r2SCAN+rVV10 gives a surface Hf atom (bonded to 4 O and 2 F, and to Cl of the adsorbate; 0.9 Å below the adsorbate-free surface's top heavy atom) beside reacted HCl (split into Cl (on Hf) and H (on O)) on F-terminated monoclinic HfO2(001) (7.6 bridging F/nm²) (coverage 0.95 per nm²) (remark: one of several forms of this termination; the surface is metastable, as it has a lower form; other products may be lower) a shortest bond length Hf-O of 2.03 Å, a longest bond length Hf-O of 2.30 Å, a shortest bond length Hf-F of 2.08 Å, a longest bond length Hf-F of 2.10 Å and a bond length Hf-Cl (to the adsorbate) of 2.44 Å.